According to full matrix elements in PBEsol, on HSE06's bands, RbSmSe₂ (R-3m) (carriers: both) has an electron mobility calculated with full electron–phonon matrix elements of 37 cm²/(V s) and a μ_p (full-matrix-element calculation) of 19 cm²/(V s).
According to full matrix elements in PBEsol, on HSE06's bands, B1 TlCl (carriers: electrons) has an electron mobility calculated with full electron–phonon matrix elements of 41 cm²/(V s).
According to full matrix elements in PBEsol, on HSE06's bands, CaSn(BO3)2 (R-3) (carriers: electrons) has an electron mobility calculated with full electron–phonon matrix elements of 36 cm²/(V s).
According to full matrix elements in PBEsol, on HSE06's bands, Cs2KSb (F-43m) (carriers: electrons) has an electron mobility calculated with full electron–phonon matrix elements of 180 cm²/(V s).
At the full matrix elements in PBEsol, on HSE06's bands level, CaCu₂S₂ (P-3m1) shows an electron mobility calculated with full electron–phonon matrix elements of 310 cm²/(V s).
At the full matrix elements in PBEsol, on HSE06's bands level, NaLi₂Sb (Fm-3m) (carriers: electrons) shows an electron mobility calculated with full electron–phonon matrix elements of 210 cm²/(V s).
At the full matrix elements in PBEsol, on HSE06's bands level, Ca₄CdO₅ (I4/m) (carriers: electrons) shows an electron mobility calculated with full electron–phonon matrix elements of 120 cm²/(V s).
According to full matrix elements in PBEsol, on HSE06's bands, TlSmS₂ (R-3m) (carriers: both) has an electron mobility calculated with full electron–phonon matrix elements of 12 cm²/(V s) and a μ_p (full-matrix-element calculation) of 92 cm²/(V s).
According to full matrix elements in PBEsol, on HSE06's bands, body-centered tetragonal ZnO (carriers: electrons) has an electron mobility calculated with full electron–phonon matrix elements of 400 cm²/(V s).
At the full matrix elements in PBEsol, on HSE06's bands level, stibnite Sb₂S₃ (carriers: electrons) shows an electron mobility calculated with full electron–phonon matrix elements of 32 cm²/(V s).
At the full matrix elements in PBEsol, on HSE06's bands level, Ca3TeO6 (R3) (carriers: electrons) shows an electron mobility calculated with full electron–phonon matrix elements of 51 cm²/(V s).